DFT results

In₅AsSb₄ (I4̄), Sb-site Sn, 1-in-12 replacement / r²SCAN / cell length a 10.21 Å / lattice constant c 6.458 Å / ⟨d⟩ from the doped site to its 4 NNs 2.787 Å / ΔV_atom/V_atom -0.582 %